| compound | theory | remark | exchange diffusion barrier with a surface atom [eV] |
|---|---|---|---|
| isolated W adatom on Al(111) with 25% Ru in the top layer | r2SCAN+rVV10 | not checked against measurements; the adatom is metastable, as it's lower once it enters or rearranges the surface; a lower route may have been missed; the adatom is partly embedded, or the surface buckles under it; probably depends on the cell's size; functionals disagree on its spin; the added element's arrangement is assumed | 0.151 |